Computed values

compound & space group & functional & result \\
\hline
Cl$_{3}$Fr$_{2}$K$_{5}$O$_{2}$ & I4/mmm & r2SCAN with spin–orbit coupling & spin-splitting energy ΔE (VB) 0.00 meV; valence-band spin-splitting strength α$_{v}$ 0.00 eV Å; energy separation of the spin-split conduction bands 0.00 meV; linear spin-splitting coefficient of the conduction band 0.00 eV Å \\
intermetallic Ag$_{3}$Au$_{2}$Ga$_{3}$ & Cmcm & DFT-r2SCAN & spectral extent of optical hyperbolicity 0.00 eV; average interband dielectric loss factor ε″ over the 800–2500 nm band 65 \\
BaCa2Zn & P4/mmm & DFT-r2SCAN & ρ × λ (worst axis) 111 ×10⁻¹⁶ Ω m² \\
C$_{34}$H$_{32}$Cl$_{4}$CuN$_{6}$O$_{2}$ & P-1 & r2SCAN+rVV10 & V/N 10.2 Å^3/atom \\